ZrCo$_{3}$B$_{2}$ (P6/mmm, #191) / r2SCAN meta-GGA / average Zr Bader charge 1.73 e / average Co Bader charge -0.28 e / average B Bader charge -0.45 e
Rb$_{2}$Ca$_{2}$UO$_{6}$ (C2/m, #12) / r2SCAN meta-GGA / zz component of the Rb electric-field-gradient tensor in its principal axis system -9.07 ×10²¹ V/m² / EFG asymmetry parameter η at the Rb site 0.29 / magnitude of C$_{Q}$(Rb) 29.3 MHz / highest nuclear quadrupole resonance frequency of rubidium 14.8 MHz / zz component of the Ca electric-field-gradient tensor in its principal axis system 3.44 ×10²¹ V/m² / EFG asymmetry parameter η at the Ca site 0.10